Computed values

| Formula | System | Theory | Remark | C_Q(⁷¹Ga) [MHz] | Quadrupolar asymmetry |
|---|---|---|---|---|---|
| amorphous-phase InGaZnO4 | Ga atom (with a share of the trapped electrons; neighbours O at 1.84, 1.88 and 1.96 Å; nearest metal Zn at 2.66 Å; 1.52 Å from the defect) at an O vacancy (charge 0; the missing O was bonded to 1 In, 1 Ga and 2 Zn; nearest metals Ga at 1.5 Å, Zn at 1.7 Å, In at 2.3 Å, Zn at 2.6 Å and Zn at 3.3 Å) | HSE06 on r²SCAN geometries | such values missed their lab check; a learned potential made the glass | 17.3 | 0.20 |